As measured, Ca3NGe (Pm-3m) has a = 4.757 Å (cubic antiperovskite). PBEsol predicts that Ca₃NGe (Pm-3m, no. 221) has a density of 3.181 g cm⁻³, an average nearest-neighbor distance of 2.578 Å, a unit-cell parameter a of 4.762 Å and a mean distance between the germanium site and the 12 closest atoms of 3.367 Å. Experiment gives Pt (Fm-3m) a density of 21.4 g/cm³ (fcc, 293 K) and a = 3.93 Å. PBEsol predicts that platinum has a density of 21.63 g cm⁻³, an average nearest-neighbor distance of 2.767 Å, a unit-cell parameter a of 3.913 Å and a mean distance between the platinum site and the 12 closest atoms of 2.767 Å. PBEsol predicts that Li₂InGaTe₄ (I-4, no. 82) has a density of 4.764 g cm⁻³, an average nearest-neighbor distance of 2.672 Å, a unit-cell parameter a of 6.366 Å, a c of 12.19 Å, an average distance d_avg from Ga to the 4 nearest atoms of 2.623 Å and an average distance d_avg from In to the 4 nearest atoms of 2.795 Å. PBEsol predicts that AgScS2 (R-3m) has a density of 4.860 g cm⁻³, an average nearest-neighbor distance of 2.614 Å, a unit-cell parameter a of 3.745 Å, a c of 18.31 Å and a mean distance between the silver site and the 6 closest atoms of 2.717 Å.